MoZnF<sub>5</sub> (P2<sub>1</sub>/c, No. 14)
functional: hybrid DFT (HSE06)
magnitude of the largest Mo magnetic moment within atomic spheres: 1.71 μ_B

La2NiIrO6 (P21/c)
functional: hybrid DFT (HSE06)
magnitude of the largest Ni magnetic moment within atomic spheres: 1.69 μ_B
magnitude of the largest Ir magnetic moment within atomic spheres: 0.46 μ_B